DFT results

Within r2SCAN+U, Rb6Co2O7 in P21/c is found to have a magnetization M of 0.00 Bohr magnetons per atom.

tetragonal spinel Cu₂GeO₄ was studied in r2SCAN+U, where its magnetization M equals 0.00 Bohr magnetons per atom.